Calculated properties

Hg2Zn2S3Se [Pm]; HSE; calculated band-gap energy 0.98 eV
Zr$_{3}$TaAl$_{2}$C$_{2}$ [P3m1], under uniaxial strain of -1.5% in the [0001] direction; LAK; calculated band-gap energy 0.00 eV
GeAs$_{2}$S$_{2}$Te$_{2}$ [Cm]; r²SCAN; calculated band-gap energy 0.18 eV
Li2TaNbO6 [R-3], +1.6% biaxial strain in the (0001) plane; HSE06@PBE; calculated band-gap energy 4.77 eV